{"formula": "InP", "sg": "P42/mnm", "case": "(100) surface, 17.9 Å film", "xc": "PBEsol", "ionization potential [eV]": 5.3, "measured": "InP (F-43m): ionisation energy = 5.65 eV ((100) face, cleaned and annealed surface, UV photoemission)"}
{"formula": "InAl3As3Sb", "sg": "Cm, monoclinic", "case": "(010) face, slab thickness = 6.3 Å", "xc": "r2SCAN+D3(BJ)", "ionization potential [eV]": 5.4}
{"formula": "MgZn4Se5", "sg": "I-4, tetragonal", "case": "(100) face, slab thickness = 4.5 Å", "xc": "PBEsol", "ionization potential [eV]": 5.9}
{"formula": "K2PtH4", "sg": "P42/mnm", "case": "(100) surface, 8.3 Å film", "xc": "PBEsol", "ionization potential [eV]": 4.8}
{"formula": "Cs3Rb2AuBi2", "sg": "R-3m", "case": "(10-10) surface, 5.5 Å film", "xc": "HISS", "ionization potential [eV]": 1.8}
{"formula": "SrScCuSeTe2", "sg": "Cmcm", "case": "(110) surface, 11.9 Å film", "xc": "optB86b-vdW", "ionization potential [eV]": 4.8}
{"formula": "PbSn5Te6", "sg": "C2/m, monoclinic", "case": "(010) face, slab thickness = 20.1 Å", "xc": "HSE06", "ionization potential [eV]": 4.6}
{"formula": "Ga2SnI6", "sg": "R3, rhombohedral", "case": "freestanding sheet, 2 layers thick", "xc": "LDA", "ionization potential [eV]": 6.1}
{"formula": "PtSnS", "sg": "Pca2_1, orthorhombic", "case": "(100) face, slab thickness = 15.3 Å", "xc": "MS0", "ionization potential [eV]": 4.8}
{"formula": "GaSF", "case": "neutral Ga vacancy in a sheet, 48-atom cell", "xc": "r2SCAN+D3(BJ)", "remark": "doubtful", "ionization potential [eV]": 7.1}
{"formula": "Hf2TiSiC4", "sg": "P3m1, trigonal", "case": "(11-20) face, slab thickness = 6.8 Å", "xc": "r2SCAN+D3(BJ)+SOC", "ionization potential [eV]": 3.6}
{"formula": "HgZnSe2", "sg": "Pna21", "case": "(100) surface, 7.2 Å film", "xc": "r2SCAN", "ionization potential [eV]": 5.8}
{"formula": "Ba2GeO2Te2", "sg": "P2_1/m, monoclinic", "case": "(010) face, slab thickness = 12.8 Å", "xc": "HSE06", "ionization potential [eV]": 5.5}
{"formula": "CsAgSe4", "sg": "P2_12_12_1, orthorhombic", "case": "(100) face, slab thickness = 8.6 Å", "xc": "PBEsol", "ionization potential [eV]": 4.3}
{"formula": "CrSbSe", "sg": "P2_13, cubic", "case": "(001) face, slab thickness = 6.3 Å", "xc": "HSE06", "ionization potential [eV]": 5.3}
{"formula": "CuInS2", "sg": "Pnma, orthorhombic", "case": "(100) face, slab thickness = 12.8 Å", "xc": "BLYP", "ionization potential [eV]": 5.4, "measured": "CuInS2 (I-42d): ionisation energy = 5.05 eV"}
{"formula": "CdPo", "sg": "F-43m, cubic", "case": "(110) face, slab thickness = 14.2 Å", "xc": "TASK", "ionization potential [eV]": 5.1}
{"formula": "La2FePdO6", "sg": "R-3, rhombohedral", "case": "(11-20) face, slab thickness = 8.5 Å", "xc": "r2SCAN+rVV10", "remark": "not the ground state", "ionization potential [eV]": 5.3}
{"formula": "CsTl2NbTe4", "sg": "I-42m", "case": "(001) surface, 4.5 Å film", "xc": "HSE06", "ionization potential [eV]": 5.8}
{"formula": "BiSb3S2Te4", "sg": "Pm", "case": "sheet, 2 layers", "xc": "rev-vdW-DF2", "remark": "doubtful", "ionization potential [eV]": 5.0}
{"formula": "YSeF", "sg": "P6_3/mmc, hexagonal", "case": "(10-10) face, slab thickness = 7.0 Å", "xc": "r2SCAN+D3(BJ)", "ionization potential [eV]": 6.9}
{"formula": "WMo2SnS8", "sg": "Pm, monoclinic", "case": "freestanding sheet, 2 layers thick", "xc": "mBEEF", "ionization potential [eV]": 6.1}
{"formula": "MoSeTe", "sg": "P63mc", "case": "sheet, 2 layers", "xc": "vdW-DF3-opt1", "remark": "doubtful", "ionization potential [eV]": 5.7}
{"formula": "BaZnO2", "sg": "Pna2_1, orthorhombic", "case": "(010) face, slab thickness = 7.3 Å", "xc": "PBEsol+D3(BJ)", "ionization potential [eV]": 3.5}